Crystal, Symmetry, Functional, Result
Sr3Fe2O5 (strontium iron oxide), Immm, Boltzmann equation in r2SCAN+U, "proportion of κ_lat due to intermode phonon tunnelling at 300 K (Boltzmann transport, r²SCAN+U) 8.93 %; mean fractional linewidth ⟨Γ/ω⟩ at T = 300 K from the r2SCAN+U phonon Boltzmann equation 2.96 %"
MnFeSiO4, Pnma, Boltzmann equation in r2SCAN+U, "proportion of κ_lat due to intermode phonon tunnelling at 300 K (Boltzmann transport, r²SCAN+U) 14.00 %; mean fractional linewidth ⟨Γ/ω⟩ at T = 300 K from the r2SCAN+U phonon Boltzmann equation 3.20 %"
Al2V2O7 (aluminum vanadium oxide), C2/c, Boltzmann equation in r2SCAN+U, "proportion of κ_lat due to intermode phonon tunnelling at 300 K (Boltzmann transport, r²SCAN+U) 18.52 %; mean relative phonon linewidth at 300 K (r2SCAN+U) 2.6 %"
BaFe2(P2O7)F2, Pmmn, Boltzmann equation in r2SCAN+U, "proportion of κ_lat due to intermode phonon tunnelling at 300 K (Boltzmann transport, r²SCAN+U) 22.51 %; mean relative phonon linewidth at 300 K (r2SCAN+U) 5.0 %"
Pr2MnTiO6 (praseodymium manganese titanium oxide), P21/c, Boltzmann equation in r2SCAN+U, "proportion of κ_lat due to intermode phonon tunnelling at 300 K (Boltzmann transport, r²SCAN+U) 11.00 %; mean relative phonon linewidth at 300 K (r2SCAN+U) 3.2 %"
FeGa2O4 (iron gallium oxide), Imma, Boltzmann equation in r2SCAN+U, "proportion of κ_lat due to intermode phonon tunnelling at 300 K (Boltzmann transport, r²SCAN+U) 2.27 %; mean fractional linewidth ⟨Γ/ω⟩ at T = 300 K from the r2SCAN+U phonon Boltzmann equation 1.52 %"
Mn2TiO4, P4322, Boltzmann equation in r2SCAN+U, "proportion of κ_lat due to intermode phonon tunnelling at 300 K (Boltzmann transport, r²SCAN+U) 10.00 %; mean fractional linewidth ⟨Γ/ω⟩ at T = 300 K from the r2SCAN+U phonon Boltzmann equation 3.10 %"
inverse spinel NiFe2O4, Imma, Boltzmann equation in r2SCAN+U, "proportion of κ_lat due to intermode phonon tunnelling at 300 K (Boltzmann transport, r²SCAN+U) 1.58 %; mean fractional linewidth ⟨Γ/ω⟩ at T = 300 K from the r2SCAN+U phonon Boltzmann equation 1.15 %"
NbV3O8 (niobium vanadium oxide), Cm, Boltzmann equation in r2SCAN+U, "proportion of κ_lat due to intermode phonon tunnelling at 300 K (Boltzmann transport, r²SCAN+U) 6.27 %; mean fractional linewidth ⟨Γ/ω⟩ at T = 300 K from the r2SCAN+U phonon Boltzmann equation 2.12 %"
TiSnO4 (titanium tin oxide), Cmmm, Boltzmann equation in r2SCAN+U, "proportion of κ_lat due to intermode phonon tunnelling at 300 K (Boltzmann transport, r²SCAN+U) 6.92 %; r2SCAN+U Boltzmann-transport phonon thermal conductivity anisotropy factor (highest/lowest direction) at T = 300 K 3.87; minimum over directions of the lattice thermal conductivity κl at 300 K from Boltzmann transport using r2SCAN with a Hubbard U correction 3.96 W/(m·K); mean fractional linewidth ⟨Γ/ω⟩ at T = 300 K from the r2SCAN+U phonon Boltzmann equation 6.33 %; r2SCAN+U BTE lattice thermal conductivity κ_lat at 300 K, averaged over x, y and z 9.18 W/(m·K)"
Na2Mg5Si4O14, P-1, Boltzmann equation in r2SCAN+U, "proportion of κ_lat due to intermode phonon tunnelling at 300 K (Boltzmann transport, r²SCAN+U) 23.64 %; lattice thermal conductivity anisotropy κ_max/κ_min at 300 K (r2SCAN+U) 2.02; r2SCAN+U phonon thermal conductivity at 300 K in the direction of poorest heat conduction 2.03 W/(m·K); mean relative phonon linewidth at 300 K (r2SCAN+U) 2.9 %; r2SCAN+U BTE lattice thermal conductivity κ_lat at 300 K, averaged over x, y and z 3.31 W/(m·K)"
double perovskite La2MnTiO6, -, Boltzmann equation in r2SCAN+U, "proportion of κ_lat due to intermode phonon tunnelling at 300 K (Boltzmann transport, r²SCAN+U) 13.95 %; mean fractional linewidth ⟨Γ/ω⟩ at T = 300 K from the r2SCAN+U phonon Boltzmann equation 3.58 %"